Calculations on Ge on Cu's site in amorphous Cu50Zr50 (mean over sites) with RPBE on r2SCAN geometries (remark: not checked against measurements; a learned potential made the glass; only 2 sites gave a value; sites were chosen for an easy hop of the host's atom) yield a defect-pair binding energy with a neighbouring V_Cu (positive: attractive, negative: repulsive) of 0.04 eV.